Computed values

At the GGA-PBEsol level, HfZrRuN3 (P21/m) (on the lattice of HfZrNbN3) shows a theoretical bandgap energy of 0.00 eV.
According to GGA-PBEsol, cubic SnP (F-43m) has a crystallographic density D_x of 4.340 g cm⁻³, an average nearest-neighbor distance of 2.650 Å, a lattice constant a of 6.119 Å and a closest interatomic contact involving tin of 2.650 Å. In experiments on SnP (hexagonal), the density is 4.98 g/cm³ (298 K).
According to HSE06@PBE, monoclinic As2Se3 (C2/m) (+4.5% (100) biaxial strain, out-of-plane dimension fixed) has a theoretical minimum direct band gap of 0.982 eV. Experimentally, unstrained As2Se3 (phase not stated) has a smallest direct gap of 2.2 eV (single crystal, optical absorption and photoconduction).
According to GGA-PBEsol, rhombohedral Li2PtPdZn4 (R-3m) (-3% [11-20] uniaxial strain, lateral dimensions fixed) has a density of states N(E) averaged over approximately E_F ± 0.2 eV of 0.290 states/eV per atom, a strain energy per atom of 8.750 meV per atom and a uniaxial normal stress (compression negative) of -6.806 GPa.